DFT results

## Ir3Zn8 (space group C2/m)
r2SCAN meta-GGA results
⟨q_Bader⟩(Ir): -0.99 e
⟨q_Bader⟩(Zn): 0.37 e

## NaCrSnS4 (space group Pm)
r2SCAN meta-GGA results
distance between the nearest chromium and sulfur atoms: 2.43 Å
distance between the nearest tin and sulfur atoms: 2.54 Å
distance between the nearest sodium and sulfur atoms: 2.90 Å

## Cu3Ir4O12 (space group Im-3)
r2SCAN+U results
unscreened free-carrier plasma energy ħω_p: 2.03 eV
total solar absorptance of an opaque surface: 64 %
visible light transmission (VLT) through a 10 nm film: 64 %
average interband contribution to Im(ε) in the 800–2500 nm range: 11

## Na6CrP4 (space group P63mc)
r2SCAN meta-GGA results
valence-band separation Ev1 − Ev2: 0.00 eV

## Y6As2TeS3 (space group C2/m)
r2SCAN meta-GGA results
calculated energy band gap: 0.0 eV

## NaGaSiS4 (space group Cmcm)
r2SCAN meta-GGA results
formation energy relative to the convex hull: 40 meV atom⁻¹
cohesive energy Ec: 3.88 eV per atom
density ρ: 2.65 g/cm³

## La2Au3Ga (space group Pmm2)
r2SCAN meta-GGA results
real part of the dielectric function at 633 nm: -6.6
imaginary part of the dielectric constant at a wavelength of 633 nm: 12

## Sr2ZrPd3Sb4 (space group P-4m2)
r2SCAN meta-GGA results
zirconium 4d occupation number per atom: 3.1
normalized first moment of the occupied Zr 4d projected density of states about EF: -2.31 eV
palladium 4d occupation number per atom: 9.4
normalized first moment of the occupied Pd 4d projected density of states about EF: -3.30 eV
antimony 5s occupation number per atom: 1.7
normalized first moment of the occupied Sb 5s projected density of states about EF: -9.87 eV

## VRhIr2 (space group Ama2)
r2SCAN meta-GGA results
interband ε2 at 0.5 eV: 55
interband ε2 at 0.75 eV: 43
interband ε2 at 1 eV: 37
interband ε2 at 1.25 eV: 47
interband ε2 at 1.5 eV: 52
interband ε2 at 2 eV: 57

## Ta5Se8 (space group C2/m)
r2SCAN meta-GGA results
tantalum 5d density of states at the Fermi energy per eV per tantalum atom: 0.43
selenium 4p density of states at the Fermi energy per eV per selenium atom: 0.073

## BaSr2CdBr8 (space group P2/m)
r2SCAN with spin–orbit coupling results
spin-splitting energy ΔE (VB): 0.00 meV
valence-band spin-splitting strength αv: 0.00 eV Å
conduction-band spin splitting Δc: 0.00 meV
conduction-band spin-splitting constant α: 0.00 eV Å

## La2MgIr4Ge3 (space group P-4m2)
r2SCAN meta-GGA results
worst-axis ρ0λ: 18.1 ×10⁻¹⁶ Ω m²